First-principles data

Experiment gives ZnS (phase not stated) an ionisation energy of 7.5 eV. Calculations on wurtzite ZnS(112̄0) [#186] (t_film = 5.7 Å) with HSE06@PBE yield a valence band maximum below the vacuum level of 7.04 eV. Calculations on the (100) surface of C54 TiGe2 [Fddd] (8.7 Å film) with DFT-r2SCAN yield an E_surf of 1.52 J/m2.